Simulation summary

crystal; space group; theory; result
LaMg2Ag; Cmcm, no. 63; r²SCAN; "5d orbital population per La atom (occupied states) 2.8; barycentre of the filled part of the La 5d band referenced to the Fermi energy -1.53 eV; 4f orbital population per La atom (occupied states) 0.1; barycentre of the filled part of the La 4f band referenced to the Fermi energy -1.19 eV; 4d orbital population per Ag atom (occupied states) 9.8; barycentre of the filled part of the Ag 4d band referenced to the Fermi energy -5.45 eV"
CsTlO; C2/m; r2SCAN+rVV10; "2p orbital population per O atom (occupied states) 5.0; centroid of the occupied O 2p PDOS (E_VBM = 0) -1.74 eV"
TlZnCrF6; P312, no. 149; r2SCAN+U; "6s orbital population per Tl atom (occupied states) 1.9; centroid of the occupied Tl 6s PDOS (E_VBM = 0) -2.04 eV; 6p orbital population per Tl atom (occupied states) 0.3; centroid of the occupied Tl 6p PDOS (E_VBM = 0) -3.86 eV; 3d orbital population per Zn atom (occupied states) 10; centroid of the occupied Zn 3d PDOS (E_VBM = 0) -4.15 eV"
Ag3SbO4; P4122, no. 91; r²SCAN; "2p orbital population per O atom (occupied states) 5.1; centroid of the occupied O 2p PDOS (E_VBM = 0) -3.64 eV"
La6AsP2Se3; C2/m, no. 12; r2SCAN+rVV10; "5d orbital population per La atom (occupied states) 2.0; 4f orbital population per La atom (occupied states) 0.2; barycentre of the filled part of the La 4f band referenced to the Fermi energy -2.40 eV; 4s orbital population per As atom (occupied states) 1.4; barycentre of the filled part of the As 4s band referenced to the Fermi energy -10.54 eV; 4p orbital population per As atom (occupied states) 3.7"
Sc10In3Te3; P-62m, no. 189; r²SCAN; "5s orbital population per Te atom (occupied states) 1.7; barycentre of the filled part of the Te 5s band referenced to the Fermi energy -12.92 eV; 5p orbital population per Te atom (occupied states) 4.4; barycentre of the filled part of the Te 5p band referenced to the Fermi energy -4.73 eV"
MgBi2; P4/nmm, no. 129; r2SCAN+rVV10; "6s orbital population per Bi atom (occupied states) 1.9; barycentre of the filled part of the Bi 6s band referenced to the Fermi energy -10.90 eV; 6p orbital population per Bi atom (occupied states) 3.6; barycentre of the filled part of the Bi 6p band referenced to the Fermi energy -2.59 eV"
La2AgIn3; Pmm2; r²SCAN; "5s orbital population per In atom (occupied states) 1.1; barycentre of the filled part of the In 5s band referenced to the Fermi energy -5.77 eV; 5p orbital population per In atom (occupied states) 2.2; barycentre of the filled part of the In 5p band referenced to the Fermi energy -2.07 eV"
Sc6Al2ON; Fm-3m, no. 225; r²SCAN; "3d orbital population per Sc atom (occupied states) 1.8; barycentre of the filled part of the Sc 3d band referenced to the Fermi energy -2.19 eV; 3p orbital population per Al atom (occupied states) 2.8; barycentre of the filled part of the Al 3p band referenced to the Fermi energy -2.13 eV; 2p orbital population per O atom (occupied states) 5.0; barycentre of the filled part of the O 2p band referenced to the Fermi energy -7.07 eV"
C14H11DyN2O11; P-1; r2SCAN+rVV10; "2p orbital population per C atom (occupied states) 2.5; centroid of the occupied C 2p PDOS (E_VBM = 0) -5.04 eV; 2p orbital population per O atom (occupied states) 4.8; centroid of the occupied O 2p PDOS (E_VBM = 0) -3.06 eV"
Na3Ce5Cl18; P-6; r2SCAN+U; "5d orbital population per Ce atom (occupied states) 1.5; 4f orbital population per Ce atom (occupied states) 1.2; centroid of the occupied Ce 4f PDOS (E_VBM = 0) -0.27 eV; 3p orbital population per Cl atom (occupied states) 5.4; centroid of the occupied Cl 3p PDOS (E_VBM = 0) -2.85 eV"
BaYAu2Ge2; P-3m1; r²SCAN; "5p orbital population per Ba atom (occupied states) 6.0; barycentre of the filled part of the Ba 5p band referenced to the Fermi energy -13.63 eV; 4d orbital population per Y atom (occupied states) 2.1; barycentre of the filled part of the Y 4d band referenced to the Fermi energy -2.98 eV; 5d orbital population per Au atom (occupied states) 9.6; barycentre of the filled part of the Au 5d band referenced to the Fermi energy -4.94 eV"
Ti3Fe; Cmcm; r²SCAN; "3d orbital population per Ti atom (occupied states) 2.9; barycentre of the filled part of the Ti 3d band referenced to the Fermi energy -1.47 eV; 3d orbital population per Fe atom (occupied states) 6.9; barycentre of the filled part of the Fe 3d band referenced to the Fermi energy -2.09 eV"
rock-salt LiBr; Fm-3m; r²SCAN; "4p orbital population per Br atom (occupied states) 5.7; centroid of the occupied Br 4p PDOS (E_VBM = 0) -1.29 eV"
BiIn2SnSe4; P2/m, no. 10; r2SCAN+rVV10; "5s orbital population per Sn atom (occupied states) 1.8; barycentre of the filled part of the Sn 5s band referenced to the Fermi energy -6.23 eV; 5p orbital population per Sn atom (occupied states) 1.8; 4p orbital population per Se atom (occupied states) 4.5; barycentre of the filled part of the Se 4p band referenced to the Fermi energy -3.50 eV"
In2SnO5; Cmcm; r²SCAN; "5p orbital population per In atom (occupied states) 0.7; centroid of the occupied In 5p PDOS (E_VBM = 0) -2.69 eV; 2p orbital population per O atom (occupied states) 5.0; centroid of the occupied O 2p PDOS (E_VBM = 0) -1.91 eV"
SrPt2SnSi; P4/nmm, no. 129; r²SCAN; "5d orbital population per Pt atom (occupied states) 9.1; barycentre of the filled part of the Pt 5d band referenced to the Fermi energy -3.78 eV; 5s orbital population per Sn atom (occupied states) 1.5; barycentre of the filled part of the Sn 5s band referenced to the Fermi energy -7.75 eV; 5p orbital population per Sn atom (occupied states) 2.9; barycentre of the filled part of the Sn 5p band referenced to the Fermi energy -3.51 eV"
LiPbAuSe2; P2/c, no. 13; r2SCAN+rVV10; "6s orbital population per Pb atom (occupied states) 2.0; centroid of the occupied Pb 6s PDOS (E_VBM = 0) -7.70 eV; 6p orbital population per Pb atom (occupied states) 1.6; 5d orbital population per Au atom (occupied states) 9.6; centroid of the occupied Au 5d PDOS (E_VBM = 0) -4.00 eV; 4p orbital population per Se atom (occupied states) 4.7"
CsBa2BiO5; Immm, no. 71; r²SCAN; "5p orbital population per Cs atom (occupied states) 5.9; centroid of the occupied Cs 5p PDOS (E_VBM = 0) -7.07 eV; 5p orbital population per Ba atom (occupied states) 5.9; centroid of the occupied Ba 5p PDOS (E_VBM = 0) -10.58 eV; 6s orbital population per Bi atom (occupied states) 1.0; centroid of the occupied Bi 6s PDOS (E_VBM = 0) -8.16 eV"
CuZnSb2; P-3m1, no. 164; r²SCAN; "3d orbital population per Cu atom (occupied states) 9.7; barycentre of the filled part of the Cu 3d band referenced to the Fermi energy -3.63 eV; 3d orbital population per Zn atom (occupied states) 10; barycentre of the filled part of the Zn 3d band referenced to the Fermi energy -7.83 eV; 5s orbital population per Sb atom (occupied states) 1.9; barycentre of the filled part of the Sb 5s band referenced to the Fermi energy -9.40 eV"
KIrZnH6; P312; r²SCAN; "1s orbital population per H atom (occupied states) 1.3; centroid of the occupied H 1s PDOS (E_VBM = 0) -3.18 eV"
Mg2Pd3As2; C2/m; r²SCAN; "4d orbital population per Pd atom (occupied states) 9.4; barycentre of the filled part of the Pd 4d band referenced to the Fermi energy -3.38 eV; 4s orbital population per As atom (occupied states) 1.7; barycentre of the filled part of the As 4s band referenced to the Fermi energy -11.50 eV; 4p orbital population per As atom (occupied states) 4.0; barycentre of the filled part of the As 4p band referenced to the Fermi energy -3.89 eV"
TiGe2F8; C2/m, no. 12; r2SCAN+U+rVV10; "2p orbital population per F atom (occupied states) 5.5; centroid of the occupied F 2p PDOS (E_VBM = 0) -3.90 eV"
inverse spinel zinc orthostannate; P4122, no. 91; r²SCAN; "3d orbital population per Zn atom (occupied states) 9.9; centroid of the occupied Zn 3d PDOS (E_VBM = 0) -4.19 eV; 5s orbital population per Sn atom (occupied states) 0.6; centroid of the occupied Sn 5s PDOS (E_VBM = 0) -6.50 eV; 5p orbital population per Sn atom (occupied states) 0.9; centroid of the occupied Sn 5p PDOS (E_VBM = 0) -4.11 eV"
Cs4Au2HI; Cmcm, no. 63; r2SCAN+rVV10; "5p orbital population per Cs atom (occupied states) 6.0; centroid of the occupied Cs 5p PDOS (E_VBM = 0) -8.52 eV; 5d orbital population per Au atom (occupied states) 9.9; centroid of the occupied Au 5d PDOS (E_VBM = 0) -2.18 eV; 1s orbital population per H atom (occupied states) 1.6; centroid of the occupied H 1s PDOS (E_VBM = 0) -0.25 eV"
Sc2Co3Ge5; Cmc21, no. 36; r²SCAN; "3d orbital population per Sc atom (occupied states) 2.0; barycentre of the filled part of the Sc 3d band referenced to the Fermi energy -2.30 eV; 3d orbital population per Co atom (occupied states) 8.0; barycentre of the filled part of the Co 3d band referenced to the Fermi energy -1.62 eV; 4s orbital population per Ge atom (occupied states) 1.4; barycentre of the filled part of the Ge 4s band referenced to the Fermi energy -8.91 eV"
C5H9NOS; P21/c, no. 14; r2SCAN+rVV10; "2p orbital population per C atom (occupied states) 2.7; centroid of the occupied C 2p PDOS (E_VBM = 0) -4.82 eV; 1s orbital population per H atom (occupied states) 0.6; centroid of the occupied H 1s PDOS (E_VBM = 0) -4.83 eV; 2p orbital population per O atom (occupied states) 4.2; centroid of the occupied O 2p PDOS (E_VBM = 0) -4.77 eV"
KAu(SeO4)2; C2/m; r²SCAN; "3p orbital population per K atom (occupied states) 6.0; centroid of the occupied K 3p PDOS (E_VBM = 0) -10.61 eV; 5d orbital population per Au atom (occupied states) 8.8; centroid of the occupied Au 5d PDOS (E_VBM = 0) -3.34 eV; 4p orbital population per Se atom (occupied states) 1.5; centroid of the occupied Se 4p PDOS (E_VBM = 0) -5.40 eV"
Zn2Cr2O7; C2/c; r2SCAN+U; "3d orbital population per Zn atom (occupied states) 9.9; barycentre of the filled part of the Zn 3d band referenced to the Fermi energy -5.95 eV; 3d orbital population per Cr atom (occupied states) 3.9; barycentre of the filled part of the Cr 3d band referenced to the Fermi energy -4.95 eV; 2p orbital population per O atom (occupied states) 4.9; barycentre of the filled part of the O 2p band referenced to the Fermi energy -4.41 eV"
(NH4)2Pt(C2O4)2·2H2O; P21/c; r2SCAN+rVV10; "2p orbital population per C atom (occupied states) 1.9; centroid of the occupied C 2p PDOS (E_VBM = 0) -7.25 eV; 2p orbital population per O atom (occupied states) 4.7; centroid of the occupied O 2p PDOS (E_VBM = 0) -4.30 eV"
Ba8PdPt2Au; P2/m, no. 10; r²SCAN; "5d orbital population per Au atom (occupied states) 9.8; barycentre of the filled part of the Au 5d band referenced to the Fermi energy -4.88 eV"
CaIr2Al2; P4/mbm; r²SCAN; "5d orbital population per Ir atom (occupied states) 8.3; barycentre of the filled part of the Ir 5d band referenced to the Fermi energy -2.87 eV; 3p orbital population per Al atom (occupied states) 2.3; barycentre of the filled part of the Al 3p band referenced to the Fermi energy -4.05 eV"